r2SCAN+rVV10 gives In2GaTe4 (space group I-42m, #121) a mean Bader basin volume (In) of 25.2 Å³, a mean Bader basin volume (Ga) of 18.4 Å³ and a mean Bader basin volume (Te) of 43.3 Å³.
r2SCAN predicts that BaY(BO3)2 (space group R-3, #148) has a field gradient Vzz (B) of 2.69 ×10²¹ V/m², a field gradient's asymmetry (B) of 0.00, a quadrupole coupling size (B) of 2.64 MHz, a highest NQR line (B) of 1.32 MHz, a field gradient Vzz (O) of 2.54 ×10²¹ V/m² and a field gradient's asymmetry (O) of 0.97.
r2SCAN predicts that Sc2RuGa2 (space group C2/m, #12) has a states at the Fermi level per eV per atom of its element (Sc 3d) of 0.49, a states at the Fermi level per eV per atom of its element (Ru 4d) of 0.29, a states at the Fermi level per eV per atom of its element (Ga 4s) of 0.020 and a states at the Fermi level per eV per atom of its element (Ga 4p) of 0.26.
r2SCAN+rVV10 predicts that Cs2PtI2Br4 (space group I4/mmm, #139) has a mean Bader charge (Cs) of 0.84 e, a mean Bader charge (Pt) of 0.50 e, a mean Bader charge (I) of -0.25 e and a mean Bader charge (Br) of -0.42 e.
r2SCAN+rVV10 predicts that ScPSe3 (space group R-3, #148) has a plasma frequency of 2.04 eV, a rms Fermi velocity of 3.03 ×10⁵ m/s, a resistivity times mean free path of 40.2 ×10⁻¹⁶ Ω m², a lowest plasma frequency of 0.69 eV, a highest plasma frequency of 2.46 eV and a resistivity times mean free path along best axis of 28.9 ×10⁻¹⁶ Ω m².
r2SCAN predicts that Ca6N3HCl2 (space group P-3m1, #164) has a mean Bader basin volume (Ca) of 13.3 Å³, a mean Bader basin volume (N) of 20.8 Å³, a mean Bader basin volume (H) of 16.3 Å³ and a mean Bader basin volume (Cl) of 28.3 Å³.
r2SCAN predicts that AcBiCd2O6 (space group R3, #146) has a nearest neighbours (Bi–O) of 2.12 Å, a nearest neighbours (Cd–O) of 2.21 Å and a nearest neighbours (Ac–O) of 2.42 Å.
r2SCAN gives Rh3PdB2 (space group Pm, #6) a resistivity times mean free path along worst axis of 14.3 ×10⁻¹⁶ Ω m².